{"formula": "niobium diboride (NbB₂)", "sg": "P6/mmm", "case": "added Ge atom, on a B site, having kicked out the B atom", "xc": "DFT (r2SCAN)", "local magnetic moment on Ge [μB]": 0, "relaxation volume [Å3]": 22.1, "minimum Ge-B distance [Å]": 1.99}